Computed values

* amorphous In-Ga mixed oxide with a molar In-to-Ga ratio of 2:1, O atom (bonded to 4 In; 3.26 Å from the defect) at interstitial H (charge -1; as a hydroxyl; nearest metals In at 2.4 Å, In at 2.6 Å, In at 2.7 Å, In at 2.8 Å and Ga at 3.1 Å): HSE06 on r2SCAN geometries (remark: such values missed their lab check; a learned potential made the glass; metals trap two of the electrons, and in HSE06 such forms are almost never as stable as charge +1; the sign means little, as η is near 1) quadrupole coupling C_Q of ¹⁷O 1.79 MHz
* gas-phase reaction Si(OH)(OtBu)3 + NH3 → Si(NH2)(OH)(OtBu)2 + tBuOH: r2SCAN-D4//PBE0-D3(BJ) (remark: not checked against measurements) reaction enthalpy at 298 K 54.2 kJ/mol
* Si dangling bond (backed by three Si) with added H near the interface of nitrided SiO2 on Si(001), at a depth of 1.4 Å in the Si from interface 1: HSE (remark: one site in one model; shallow levels aren't counted; a lower structure may be missing) stable charge across the gap of Si 0.00 e
* α-Al2O3 (R-3c), Mg on Al's site, charge 0, spin 1/2, about C1 symmetry, nucleus: Mg with 6 O at 1.90 to 2.34 Å, part of the defect, 2.34 Å from the atom with the most spin: PBEsol on HSE06 geometries (remark: the isotropic part lacks core polarization) isotropic ²⁵Mg hyperfine coupling a 1.27 MHz, axial ²⁵Mg hyperfine coupling b (A∥ = a + 2b) -0.27 MHz
* ZrSiO4 with an amorphous structure, reaction Zr-O + H2O → Zr-OH + H-O of one molecule with one Zr-O bond, attack at Zr with 8 O nearest neighbors, breaking a typical 1.99 Å bond to O, which has 1 Si and 1 Zr as neighbors and a bond angle of 160°: PBE0-D3(BJ) on r2SCAN+rVV10 geometries (remark: barely checked against measurements; a learned potential made the glass; other bonds change too; probably about 0.2 eV too low, to judge by coupled cluster on molecules; the search is unsure in glasses with a metal; includes the molecule's move from another atom, where it may react more easily; the attacked bond doesn't fully break; a higher saddle may lie on the way) activation barrier (from the molecule's lowest state beside the bond) 2.53 eV
* MgAl2O4 spinel, interstitial nitrogen atom, chemical potentials referenced to the elemental phases: rev-vdW-DF2 with HSE06 band edges (remark: a lower state may be missing; not checked against measurements) formation energy with Fermi level in mid gap 5.82 eV, most stable charge with Fermi level in mid gap 0.00 e
* the reaction AlF3* → AlF2* + F* on Mo(321): RPBE//rev-vdW-DF2 activation barrier from the adsorbed reactant 0.26 eV, energy of the transition state relative to the gas-phase reactant -1.70 eV
* polar orthorhombic (space group No. 29) HfO2 with Sn on 3.12% of cation sites and uncompensated V_O on 1.56% of the O sublattice, zero stress, single Hf31SnO63 SQS, homogeneous polarization switching via the tetragonal phase: GGA-PBEsol (remark: not checked against measurements) switching barrier 71.3 meV per formula unit, energy of the reversed state relative to the start, with the dopants left in place 28.3 meV per formula unit, spontaneous polarization (half the charge switched along c) 50.1 μC/cm²
* encounter complex for gas-phase conversion of MoCl5 and SiH(CH3)3 into MoHCl4 and SiCl(CH3)3 by ligand exchange, total electron spin 1/2: ωB97X-D3(BJ) Si-Cl distance (bond that the reaction forms) 3.52 Å, Si-Cl Mayer bond order (bond that the reaction forms) 0.03
* the gas-phase dissociation Zn(allyl)2 → Zn(allyl) + allyl: B2GP-PLYP-D3(BJ)//ωB97X-D3(BJ) (remark: not checked against measurements) bond dissociation energy at 0 K 2.33 eV
* glassy InGaZnO4, O atom (bonded to 1 In, 1 Ga and 1 Zn at 1.84 to 2.08 Å), quenched structure 8, no defects: HSE06 on r2SCAN geometries (remark: such values missed their lab check; a learned potential made the glass) quadrupole coupling C_Q of ¹⁷O 5.51 MHz
* 2H-MoS2 (P63/mmc), Ca on Mo's site, in the growth that favours it most, with chemical potentials relative to the elements of -4.95 eV for Ca and -2.97 eV for Mo: r2SCAN+rVV10 with HSE06 band edges (remark: the defect may not keep this charge in a larger cell; an unsure finite-size correction; not checked against measurements) formation energy with Fermi level at valence band top (charge -4) 9.37 eV
* CNH/NiAl(110) adsorption system (Al/Ni-terminated, 6.4 CN/nm² preadsorbed), slab area 0.94 × 10⁻¹⁴ cm² per cell: rev-vdW-DF2 (remark: this method missed its lab check on clean surfaces; the layer rearranges into a higher form than its reference, and a lower one may exist) formation energy (against CH4(g), NH3(g) and H2(g)) 2.69 eV, change in adsorption energy from the clean surface (positive if weaker) 0.66 eV
* gas-phase reaction V(NMe2)4 + NH3 → V(NH2)(NMe2)3 + HNMe2: transition-state theory on PBE0-D3(BJ) (remark: not checked against measurements; the barrier from the reactants' complex may be much higher) log10 of the rate per molecule in s⁻¹ under 100 Pa of the co-reactant (200 °C) -5.8, log10 of the rate per molecule in s⁻¹ under 100 Pa of the co-reactant (300 °C) -4.3, log10 of the rate per molecule in s⁻¹ under 100 Pa of the co-reactant (400 °C) -3.3
* Ag at the Σ9 (111)/(-1-15)[1-10] asymmetric tilt grain boundary in fcc Cu, boundary loaded with 1.0 solute atoms per nm²: GGA-PBEsol (remark: the same calculation in r2SCAN missed its lab check; a lower structure may exist) segregation energy from its most stable site in bulk Cu (negative if bound) (most stable site) -0.43 eV
* a-SiO2 functionalized with OH at 4.1 groups/nm², Si atom (in a molecule with no bond to the surface; bonded to N and 3 C) of intact adsorbed trimethyl(pyrrolidino)silane, adsorbate coverage of 0.69 per nm²: r2SCAN ΔSCF on r2SCAN+rVV10 geometries (remark: not checked against measurements; one small patch, and a learned potential made the glass; the surface is metastable, as it has a lower form; at best metastable, as a reacted form is lower) core-level Si 2p3/2 binding-energy shift (relative to Si bonded to N and 3 C in gaseous SiMe3(NC4H8)) 0.67 eV, initial-state part of the Si 2p3/2 shift (relative to Si bonded to N and 3 C in gaseous SiMe3(NC4H8)) 1.23 eV, final-state (screening) part of the Si 2p3/2 shift (relative to Si bonded to N and 3 C in gaseous SiMe3(NC4H8)) -0.56 eV
* clean Si(001)-(2×1) surface, band of the Si-H stretch of SiH3 bonded to C (the lower in wavenumber of 2 such; 2 modes per cell) at the reacting site after the step SiH4(g) → SiH3* + H* (at the two atoms of one dimer (bare Si and bare C)), computational cell 2.4 nm² in area: GGA-PBEsol (remark: the product may have lower forms) mean length of the stretching bonds 1.502 Å
* a-InGaZnO (In:Ga:Zn = 1:1:2), Zn atom (bonded to 4 O; 3.83 Å from the defect) at an O vacancy holding one H (charge -1; as H on metal; the missing O was bonded to 2 In and 2 Zn; nearest metals Zn at 1.6 Å, In at 1.9 Å, Zn at 2.3 Å, In at 2.8 Å and Zn at 3.5 Å): r²SCAN (remark: such values missed their lab check; a learned potential made the glass; metals trap two of the electrons, and in HSE06 such forms are almost never as stable as charge +1) quadrupole coupling C_Q of ⁶⁷Zn -13.0 MHz, field-gradient asymmetry η 0.89
* monoclinic HfO2 (P21/c) with compensating vacancies on 1.56% of the O sites and 6.25 cat.% Al successively filling adjacent cation planes perpendicular to the b axis of the polar phase, fully relaxed Hf30Al2O63 supercell: HSE (remark: not checked against measurements) theoretical band gap (counting any defect levels) 5.6 eV
* elementary step Mo(NH3)F4* → Mo(NH2)(HF)F3* on β-Mo2N(001) with Mo/N termination: harmonic transition-state theory on optB88-vdW//rev-vdW-DF2 (remark: the same calculation in rev-vdW-DF2 missed its lab check on barriers) log10 of the forward rate constant in s⁻¹ (200 °C) 1.0, log10 of the forward rate constant in s⁻¹ (300 °C) 2.9, log10 of the forward rate constant in s⁻¹ (400 °C) 4.2, log10 of the backward rate constant in s⁻¹ (300 °C) 10.1
* gas-phase dissociative electron attachment e⁻ + ZrCpH2 → ZrH2⁻ + Cp: CCSD(T)//ωB97X-D3(BJ) (remark: not checked against measurements) thermochemical threshold energy at 0 K 4.00 eV
* the reaction CH3C* → CH2C* + H* on Si-terminated PtSi(011) (axes b < a < c): rev-vdW-DF2 C-H distance in the transition state (breaking bond) 1.39 Å, magnitude of the transition state's imaginary frequency (rigid slab) 934 cm-1, net Bader charge on the adsorbate in the transition state -0.94 e, zero-point correction to the forward barrier -0.15 eV
* isolated neutral Ni–Mo diatomic system, lowest state found, V(r)/(Z_1Z_2e²/4πε_0r): scalar-relativistic r2SCAN (remark: not checked against measurements) screening function (0.25 Å apart) 0.175, screening function (0.3 Å apart) 0.135, screening function (0.35 Å apart) 0.105, screening function (0.4 Å apart) 0.0838, screening function (0.45 Å apart) 0.0671, screening function (0.5 Å apart) 0.0545
* a-InGaZnO (In:Ga:Zn = 1:2:1), O atom (bonded to 2 Ga and 2 Zn; to 2 Ga and 1 Zn without the defect; 3.56 Å from the defect) at an O vacancy holding two H (charge +2; as one H on metal and a hydroxyl; the missing O was bonded to 1 In, 2 Ga and 1 Zn; nearest metals Ga at 1.7 Å, Ga at 2.2 Å, In at 2.4 Å, Zn at 2.5 Å and Zn at 3.6 Å): r²SCAN (remark: such values missed their lab check; a learned potential made the glass) quadrupole coupling C_Q of ¹⁷O 4.12 MHz, field-gradient asymmetry η 0.56
* a-HfO2 functionalized with OH at 6.7 groups/nm², surface Hf atom (bonded to 7 O; 2.6 Å below the adsorbate-free surface's top heavy atom) beside intact adsorbed Sn(NMe2)4, adsorbate coverage of 0.84 per nm²: PBEsol ΔSCF on r2SCAN+rVV10 geometries (remark: its lab check passed, but had no case like this; one small patch, and a learned potential made the glass; at best metastable, as a reacted form is lower; a bond of the surface opens; less sure for a transition metal in a compound) core-level Hf 4f7/2 binding-energy shift (relative to the substrate's own line) 0.50 eV
* clean Ru(0001), reaction HfCp2Me2 → C12H15Hf* + H* (by C-H scission; HfCp2Me2 = bis(cyclopentadienyl)dimethylhafnium), 1.01 nm² of surface per supercell: r2SCAN+rVV10 (remark: this method missed its lab check on barriers; a lower path may exist) activation barrier (from the adsorbed state) 0.57 eV, transition-state energy (relative to the separated reactants) -1.39 eV
* CH3NCCH2 adsorbed on Ru/Si-terminated CsCl-type RuSi(110): rev-vdW-DF2 shortest bond from adsorbate C to surface Ru 2.28 Å, shortest bond from adsorbate C to surface Si 1.88 Å, shortest bond from adsorbate N to surface Si 1.83 Å, shortest bond from adsorbate N to surface Ru 2.26 Å, longest C-H bond length within the adsorbate 1.10 Å, C-C bond length within the adsorbate 1.40 Å
* metal-to-metal interface of fcc Ir(111) with an interfacial S dose of 6.9 × 10¹⁴ at/cm², bottom-up stacking order, aligned close-packed rows, the two electrodes twinned with respect to each other: LAK + Landauer transport (remark: the same calculation in r2SCAN missed its lab check on sharp joins of pure metals; an idealized interface) specific resistance 0.719 fΩ m², mean electron reflection probability 57.2 %, Landauer conductance per area 0.7956 ×10¹⁵ S/m²
* GaAs, phosphorus substituting for gallium, charge +1, spin 1/2, about C3v symmetry, nucleus: As with 4 Ga at 2.45 Å, 7.99 Å from the atom with the most spin, mean of 6 alike: r2SCAN on HSE06 geometries net spin on the atom (in its Voronoi cell) 0.003 electrons
* amorphous In-Zn oxide (In:Zn = 1:1), Zn atom (bonded to 4 O at 1.95 to 2.04 Å), defect-free, quenched sample 3: r2SCAN with semicore states (remark: such values missed their lab check; a learned potential made the glass) quadrupole coupling C_Q of ⁶⁷Zn 16.8 MHz
* uncharged aqueous species [WO2(C2H4NO2)(OH)(H2O)], octahedral, singlet, ligand bound by 1 amine N and 1 carboxyl O; ligand, in any protonation state: glycinate: B3LYP-D4/C-PCM with 12 explicit outer waters mean bond length from W to the ligand's carboxyl O 2.051 Å, mean bond length from W to the ligand's amine N 2.327 Å, mean bond length from W to oxo 1.750 Å, mean bond length from W to hydroxide 1.892 Å, mean bond length from W to water 2.242 Å, number of hydrogen bonds donated to the outer waters 4
* gas-phase ion-pair formation e⁻ + MeNHNH2 → CH3NNH2⁺ + H⁻ + e⁻, parent molecule: methylhydrazine: B2GP-PLYP-D3(BJ)//ωB97X-D3(BJ) (remark: not checked against measurements) thermochemical threshold energy at 0 K 9.73 eV